First-principles data

## an O dangling bond (backed by one Si) with added H near the interface of SiO2 on Si0.5Ge0.5(001) strained to Si, 5.5 Å into the amorphous SiO2 from interface 1
HSE06 results
remark: one site in one model; a lower structure may be missing; this method missed its lab check
energy gained by binding H, relative to interstitial H 5.4 Å into a-SiO₂, for E_F at the Si₀.₅Ge₀.₅ valence-band edge: 3.82 eV
H passivation (binding) energy vs. interstitial H at 5.4 Å depth in amorphous SiO₂, E_F − E_V = E_g/2 in Si₀.₅Ge₀.₅, positive if bound: 3.82 eV
hydrogen binding energy relative to the interstitial 5.4 Å inside amorphous SiO₂, with the Fermi level at the Si₀.₅Ge₀.₅ conduction band minimum (positive if bound): 3.22 eV